DFT results

## wurtzite GaN, cadmium-zinc pair (CdGa–ZnGa), charge -1, spin 1/2, about C1 symmetry, nucleus: Ga with 4 N at 1.91 to 1.95 Å, 1.91 Å from the atom with the most spin
HSE06 results
remark: the isotropic part lacks core polarization
isotropic ⁶⁹Ga hyperfine coupling a: -87.8 MHz
axial ⁶⁹Ga hyperfine coupling b (A∥ = a + 2b): -1.41 MHz